Simulation summary

Compound, Method, Remark, Result
I41md NbP(001) on Fm-3m PbTe(100), r2SCAN+rVV10, this method failed a lab check: work of separation, work of separation 0.95 J/m²
film of TiAlN2 (001) [P4/mmm] [rock salt (100)] on Y3Al5O12 (110) [Ia-3d], r2SCAN+rVV10, this method failed a lab check: work of separation, work of separation 1.84 J/m²
Ga (010) on TiO2 (110) (rutile type), r2SCAN+rVV10, this method failed a lab check: a work of adhesion's change between two substrates, work of separation 0.71 J/m²; work of adhesion (at most twice the metal's surface energy) 0.71 J/m²
AgMg (110) on C (0001) (graphite type), r2SCAN+rVV10, this method failed its lab check, work of separation 0.32 J/m²; work of adhesion (at most twice the metal's surface energy) 0.32 J/m²
I-42d MgGeP2(110) on Fd-3m Si(111), r2SCAN+rVV10, -, work of separation 1.71 J/m²; interface dipole -0.19 eV
film of NbAs (001) [I41md] on Ca4Bi2O (001) [I4/mmm], r2SCAN+rVV10, this method failed a lab check: work of separation, work of separation 0.80 J/m²
Pd (001) on lithium niobate-structured LiTaO3 (11−20), r2SCAN+rVV10, this method failed a lab check: a work of adhesion's change between two substrates, work of separation 1.01 J/m²; work of adhesion (at most twice the metal's surface energy) 1.01 J/m²; contact angle 121 degrees
film of BaHBr (001) [P4/nmm] on Cu3NbS4 (110) [P-43m], r2SCAN+rVV10, -, work of separation 0.31 J/m²; interface dipole -2.27 eV
film of GeO2 (10-11) [P3121] on HfO2 (100) [P42/nmc], r2SCAN+rVV10, -, work of separation 1.47 J/m²
Cmc21 Si2N2O(100) on P42/mnm Bi2MgO6(101), r2SCAN+rVV10, -, work of separation 3.28 J/m²; interface dipole -0.15 eV
film of PdSb2 (111) [Pa-3] on Cu3Al (100) [Pmmn], r2SCAN+rVV10, the work of separation and contact potential missed their lab checks, work of separation 2.00 J/m²; contact potential -0.32 eV
bilayer LuSBr, r2SCAN+rVV10, this method failed a lab check: work of separation, work of separation 0.209 J/m²
film of CaHI (001) [P4/nmm] on C (100) [Fd-3m], r2SCAN+rVV10, -, work of separation 0.31 J/m²; interface dipole -0.16 eV
film of SiO2 (001) [P41212] on SrSe (100) [Fm-3m], r2SCAN+rVV10, -, work of separation 0.35 J/m²
film of ZnTe (110) [F-43m] on Si2N2O (100) [Cmc21], r2SCAN+rVV10, -, work of separation 1.04 J/m²; interface dipole -0.69 eV
film of NbAs (001) [I41md] on SrGeO3 (10-1) [C2/c], r2SCAN+rVV10, this method failed a lab check: work of separation, work of separation 0.56 J/m²
film of PtSe2 (0001) [P-3m1] on Zn2SnO4 (001) [Imma] [spinel (100)], r2SCAN+rVV10, this method failed a lab check: work of separation, work of separation 0.42 J/m²
film of Zr2InN (0001) [P63/mmc] on SiO2 (101) [I-42d], r2SCAN+rVV10, this method failed a lab check: work of separation, work of separation 2.43 J/m²
film of Ar (111) [Fm-3m] on SrTa4O11 (11-20) [P6322], r2SCAN+rVV10, -, work of separation 0.16 J/m²; interface dipole -0.23 eV
Pt (111) on CuAl2-structured Ni2B (112), r2SCAN+rVV10, the work of adhesion missed its lab check, work of separation 4.07 J/m²; work of adhesion (at most twice the metal's surface energy) 3.70 J/m²; contact angle 0 degrees
film of NbN (100) [Fm-3m] on Pd2Si (10-10) [P-62m], r2SCAN+rVV10, -, work of separation 2.01 J/m²; shortest distance across 2.22 Å; contact potential -1.59 eV
film of AlGaN2 (010) [Pmc21] [wurtzite (10-10)] on CaPtO3 (001) [Cmcm], r2SCAN+rVV10, -, work of separation 3.69 J/m²; interface dipole -1.26 eV
film of Al (111) [Fm-3m] on CuS (0001) [P63/mmc], r2SCAN+rVV10, -, work of separation 1.37 J/m²; shortest distance across 2.45 Å; contact potential -1.48 eV
film of Pt (111) [Fm-3m] on GeO2 (10-11) [P3121], r2SCAN+rVV10, this method failed a lab check: work of separation, work of separation 1.44 J/m²
P42/mnm MgF2(100) on P3221 SiO2(01-11), r2SCAN+rVV10, -, work of separation 1.03 J/m²; interface dipole 0.70 eV
Pd(001) on Mo2C(101) (ζ-Fe2N structure), r2SCAN+rVV10, -, work of separation 3.88 J/m²; work of adhesion (at most twice the metal's surface energy) 3.88 J/m²; contact angle 32 degrees
"I-42d MgSiAs2(001) on F-43m InP(100), fit 2", r2SCAN+rVV10, -, work of separation 2.10 J/m²; interface dipole -0.05 eV
film of Cu3TaTe4 (100) [P-43m] on Na3AgO2 (110) [Ibam], r2SCAN+rVV10, -, work of separation 0.73 J/m²; interface dipole 1.93 eV
film of Co (100) [Fm-3m] on Ti9Se2 (010) [Pbam], r2SCAN+rVV10, the work of separation missed its lab check, work of separation 2.83 J/m²
film of NbP (001) [I41md] on Mo3Ga (100) [Pm-3n], r2SCAN+rVV10, the work of separation and contact potential missed their lab checks, work of separation 3.40 J/m²; contact potential 0.36 eV
film of RuO2 (100) [P42/mnm] on Co2FeAl (110) [Fm-3m], r2SCAN+rVV10, -, work of separation 3.35 J/m²
Fm-3m Ba2MgWO6(110) on Ia-3d Y3Al5O12(110), r2SCAN+rVV10, -, work of separation 1.25 J/m²; interface dipole -0.36 eV